{"compound": "(100)-oriented silicon carbide surface", "space_group": "Pmma, orthorhombic", "system": "9.0-Å-thick slab", "lab value": "SiC (hexagonal, P63mc): mean surface energy = 3 J/m²", "method": "Tersoff (force field)", "surface energy [J/m2]": 0.84}
{"compound": "ordered Sc₀.₅In₀.₅N", "space_group": "Pmmn, orthorhombic", "method": "PBE", "remark": "doubtful: it includes the strain energy of another functional's geometry", "formation energy [eV/atom]": -0.74}
{"compound": "ScTaMo₄", "space_group": "F4̄3m, cubic", "method": "PBE", "density of states within about 0.4 eV of the Fermi level [states/eV per atom]": 0.579}
{"compound": "TiZrS₃Se", "space_group": "P3m1, trigonal", "system": "vanadium substitutional on Zr, 1 in every 4 substituted", "method": "PET-OMat-S (machine-learned potential)", "remark": "doubtful: it includes the strain energy of another functional's geometry", "substitution energy [eV]": 2.50}
{"compound": "hcp Ni", "space_group": "P63/mmc", "system": "(10-10) surface, 10.6 Å film", "method": "PBEsol", "net magnetic moment [μB/atom]": 0.65}
{"compound": "In₂AlGaSe₄", "system": "sheet", "method": "PBE+D3(BJ)", "remark": "doubtful", "electron affinity [eV]": 4.09}
{"compound": "sapphire (alumina)", "system": "(0001) surface, 10.8-Å-thick slab", "lab value": "Al2O3 (R-3c): mean surface energy = 1 J/m² (from equilibrium with liquid nickel, sessile drop)", "method": "PBEsol", "surface energy [J/m2]": 1.77}
{"compound": "CGe4Si7", "space_group": "Cm", "system": "Ga substituting for Ge (next to 2 Ge and 2 Si), 8.33% Ga", "method": "r2SCAN", "density of states within about 0.4 eV of the Fermi level [states/eV per atom]": 0.099}